Task: estimate the r2SCAN result for Mg3Mn2Ti5N10 [Cm].
Answer: magnetic moment 0.00 Bohr magnetons per atom

Task: estimate the r2SCAN result for MgMnGa2 [P4/mmm].
Answer: enthalpy of formation -0.14 eV atom⁻¹

Q: What does r2SCAN give for NaGdI4 [P2/m]?
A: The magnetic energy difference ΔE = E_other − E_FM (lowest-energy other order) is -1 meV per magnetic atom.

Q: What does r2SCAN+rVV10 give for CuHgZnAlTe4 [Pc]?
A: The D_calc is 6.20 g/cm3, the decomposition energy (negative if stable) is 4 meV per atom and the cohesive energy is 2.91 eV atom⁻¹.